First-principles data

r2SCAN+rVV10 gives polar o-Hf0.5Zr0.5O2 with 9.38% of the cations replaced by Mg and 4.69% of the O sites left vacant as compensation (σ = 0, Zr15Hf14Mg3O61 SQS (one configuration), homogeneous P reversal through P4_2/nmc) (remark: not checked against measurements; the reversed state isn't stable) a barrier to reach the tetragonal phase of 9.0 meV per formula unit.
HSE06 on r2SCAN+rVV10 geometries gives polar orthorhombic (Pca21) HfO2 with Sm on 12.5% of the cation sites and compensating vacancies on 3.12% of the O sites (stress-free, one quasi-random Hf28Sm4O62 cell, uniform polarization reversal through the tetragonal structure) (remark: not checked against measurements; the tetragonal structure is distorted; the reversed state isn't stable) a barrier to reach the tetragonal phase of 51.2 meV per formula unit.
HSE06 on r2SCAN+rVV10 geometries gives polar orthorhombic (Pca21) HfO2 with N on 9.38% of the anion sites and compensating vacancies on 4.69% of the O sites (stress-free, Hf32O55N6 cell, uniform polarization reversal through the tetragonal structure) (remark: not checked against measurements; the reversed state isn't stable) a barrier to reach the tetragonal phase of 20.6 meV per formula unit.
r2SCAN+rVV10 predicts that polar o-Hf0.5Zr0.5O2 with 18.8% of the cations replaced by Sb and 4.69% of the O sites left vacant as compensation (σ = 0, Hf13Zr13Sb6O61 SQS (one configuration), homogeneous P reversal through P4_2/nmc) (remark: not checked against measurements; the tetragonal structure is distorted; the reversed state isn't stable) has a barrier to reach the tetragonal phase of 47.6 meV per formula unit.
HSE06 on r2SCAN+rVV10 geometries predicts that polar orthorhombic (space group No. 29) HfO2 co-substituted with Y (12.5% of cation sites) and Ge (6.25% of cation sites) plus compensating O-site vacancies (3.12% of O sites) (σ = 0, Hf26Y4Ge2O62 SQS (one configuration), homogeneous P reversal through P4_2/nmc) (remark: not checked against measurements; the tetragonal structure is distorted; the reversed state isn't stable) has a barrier to reach the tetragonal phase of 23.4 meV per formula unit.
HSE06 on r2SCAN+rVV10 geometries predicts that polar orthorhombic (space group No. 29) ZrO2 co-substituted with La (12.5% of cation sites) and Ce (6.25% of cation sites) plus compensating O-site vacancies (3.12% of O sites) (σ = 0, Zr26La4Ce2O62 SQS (one configuration), homogeneous P reversal through P4_2/nmc) (remark: not checked against measurements; the polar phase is strongly distorted; the reversed state isn't stable) has a barrier to reach the tetragonal phase of 5.5 meV per formula unit.
HSE06 on r2SCAN+rVV10 geometries gives polar orthorhombic (space group No. 29) HfO2 co-substituted with La (12.5% of cation sites) and Ge (6.25% of cation sites) plus compensating O-site vacancies (3.12% of O sites) (σ = 0, Hf26La4Ge2O62 SQS (one configuration), homogeneous P reversal through P4_2/nmc) (remark: not checked against measurements; the polar phase is strongly distorted; the tetragonal structure is distorted; the reversed state isn't stable) a barrier to reach the tetragonal phase of 29.8 meV per formula unit.
r2SCAN+rVV10 gives polar o-ZrO2 with 3.12% of the cations replaced by Ba and 1.56% of the O sites left vacant as compensation (+2% biaxially strained (111) film, disorder represented by a single Zr31BaO63 SQS, concerted polarization flip along the tetragonal pathway) (remark: not checked against measurements; the reversed state isn't stable) a barrier to reach the tetragonal phase of 23.7 meV per formula unit.
HSE06 on r2SCAN+rVV10 geometries gives the polar Pca2₁ phase of ZrO2 with 25 cat.% Ti (σ = 0, Zr24Ti8O64 SQS (one configuration), homogeneous P reversal through P4_2/nmc) (remark: not checked against measurements; the tetragonal structure is distorted; the reversed state isn't stable) a barrier to reach the tetragonal phase of 3.5 meV per formula unit.
r2SCAN+rVV10 predicts that polar o-Hf0.5Zr0.5O2 with 18.8% of the cations replaced by Sc and 4.69% of the O sites left vacant as compensation (σ = 0, Hf13Zr13Sc6O61 SQS (one configuration), homogeneous P reversal through P4_2/nmc) (remark: not checked against measurements; the polar phase is strongly distorted; a more distorted form of the stress-free polar phase is lower; the tetragonal structure is distorted; the reversed state isn't stable) has a barrier to reach the tetragonal phase of 12.1 meV per formula unit.
HSE06 on r2SCAN+rVV10 geometries gives polar orthorhombic (space group No. 29) ZrO2 co-substituted with Al (12.5% of cation sites) and Si (6.25% of cation sites) plus compensating O-site vacancies (3.12% of O sites) (σ = 0, Zr26Al4Si2O62 SQS (one configuration), homogeneous P reversal through P4_2/nmc) (remark: not checked against measurements; the polar phase is strongly distorted; the tetragonal structure is distorted; the reversed state isn't stable) a barrier to reach the tetragonal phase of 3.1 meV per formula unit.
HSE06 on r2SCAN+rVV10 geometries predicts that polar o-ZrO2 with 9.38% of the cations replaced by Cd and 4.69% of the O sites left vacant as compensation (σ = 0, Zr29Cd3O61 SQS (one configuration), homogeneous P reversal through P4_2/nmc) (remark: not checked against measurements; the polar phase is strongly distorted; the tetragonal structure is distorted; the reversed state isn't stable) has a barrier to reach the tetragonal phase of 4.6 meV per formula unit.